gas-phase reaction SeH(hmds) → SeH + hmds, hmds: bis(trimethylsilyl)amido by a collision-limit estimate on r2SCAN-D4//PBE0-D3(BJ) (remark: not checked against measurements) → log10 of an upper bound on the high-pressure rate constant in s⁻¹ (200 °C) -6.8, log10 of an upper bound on the high-pressure rate constant in s⁻¹ (300 °C) -2.4, log10 of an upper bound on the high-pressure rate constant in s⁻¹ (400 °C) 0.7
a-InGaZnO4 cooled at a rate of 3 × 10¹² K/s, Ga atom (bonded to 5 O; 3.47 Å from the defect) at an O vacancy (charge +2; the missing O was bonded to 3 In; nearest metals In at 1.9 Å, In at 2.3 Å, In at 2.3 Å, Ga at 3.0 Å and Ga at 3.5 Å) by r²SCAN (remark: not checked against measurements; a learned potential made the glass; without the cell's charged background, about 0.2 eV higher per unit of positive charge; with the core hole its sign may differ) → initial-state Ga 1s binding-energy shift (relative to its element's mean in the defect-free film) 0.15 eV, initial-state Ga 1s binding-energy shift (relative to the same atom without the defect) 0.20 eV
a single Mo adatom on Mo(110) by transition-state theory on RPBE with r2SCAN+rVV10's prefactor (remark: the same calculation in r2SCAN+rVV10 missed its lab check on barriers) → rate per path of hopping in the easiest direction (25 °C) 680 s⁻¹, rate per path of hopping in the easiest direction (100 °C) 54000 s⁻¹, rate per path of hopping in the easiest direction (250 °C) 7.9e+06 s⁻¹, rate per path of hopping in the easiest direction (400 °C) 1.3e+08 s⁻¹
otherwise H-covered Si(001)-(2×1) with an in-plane strain of −3.0%, reaction Cl* + H* → HCl(g) (recombinative desorption) at the two atoms of one dimer (Si-Cl and Si-H), periodic surface cell, 2.22 nm² by r2SCAN+rVV10 (remark: not checked against measurements) → reaction energy (to the separated products) 3.05 eV, reaction energy (to the adsorbed products, before desorption) 2.77 eV, desorption energy of the gaseous product 0.28 eV
free-standing α-Al2O3(0001) thin film (corundum, R-3c, 8 cation layers), nitrogen incorporated at both surfaces, 1 × (2 N replacing 3 O) per side in each 20 Å² surface cell, axes of the 4.8 × 4.8 × 13.0 Å cell by r2SCAN+rVV10 (remark: not checked against measurements; it may have no barrier to the lower form; only metastable) → polar displacement of the cations relative to the anions in the film's middle (in-plane magnitude) 0.021 Å, polar displacement of the cations relative to the anions in the film's middle (out-of-plane magnitude) 0.025 Å
a single W adatom on one layer of pseudomorphic Ru on Rh(111) by r2SCAN+rVV10 (remark: this method missed its lab check on metal adatoms; the slab's magnetism may be an artefact; the added element's arrangement is assumed) → adsorption energy from the free atom (negative if bound) -7.254 eV
P21/c ZrO2 with 3.12% of the cations replaced by Mg, charge-balanced by O vacancies at 1.56% site concentration, epitaxially strained to the (001) plane of the polar phase at +1% biaxial strain, in its own lowest-energy orientation, single Zr31MgO63 SQS by r2SCAN+rVV10 (remark: not checked against measurements) → shortest edge of the pseudocubic cell 5.109 Å, middle edge of the pseudocubic cell 5.247 Å, longest edge of the pseudocubic cell 5.314 Å
Ir (iridium) (Fm-3m), I at a vacancy trap site, I adjacent to 12 Ir, relative to the vacancy-free host and I2 gas by RPBE on rescaled r2SCAN geometries (remark: not checked against measurements) → solution energy (without zero-point energy) 4.72 eV, solution energy (with zero-point energy from r2SCAN) 4.73 eV
a-SiO2 surface at a coverage of 4.1 OH/nm², band of the Si-O stretch of OH bonded to Si (mixed with the motion of the slab's own bonds; 3 modes per cell) at the reacting site before the step O-H* + SiMe3Cl → O-SiMe3* + HCl, supercell cross-section 1.5 nm² by GGA-PBEsol (remark: such values missed their lab check in r2SCAN+rVV10; one small patch, and a learned potential made the glass) → harmonic wavenumber (intensity-weighted mean) 941 cm-1
3C-SiC (F-43m), Se on C's site, charge +2, no free-carrier scattering, 1e20 defects/cm³ by HSE06 (partly with r2SCAN force constants) + T-matrix and Boltzmann transport (remark: the same calculation in r2SCAN missed its lab check on dopants that give free carriers; the defect's scattering is probably a little low; may not be converged in the phonon mesh) → lattice thermal conductivity at 200 K 305 W/(m K), lattice thermal conductivity at 400 K 175 W/(m K), lattice thermal conductivity at 600 K 126 W/(m K)
GaN (gallium nitride) (P6_3mc), shear displacement of 1/3[-12-10] across the (10-10) slip plane, cut at d = 1.82 Å, in-plane biaxial strain ε∥ = +2% (tension positive) by LDA on r2SCAN geometries (remark: not checked against measurements) → unstable stacking fault energy (relaxed only along the normal) 2636 mJ/m²
Ti3AlC(001)/a-HfO2/Ti3AlC(001) stack, interface ID: 2 by GGA-PBEsol (remark: one small model of the interface; the same calculation in HSE06 failed its lab check on electron barriers) → hole barrier from the Fermi level to the oxide's VBM 3.40 eV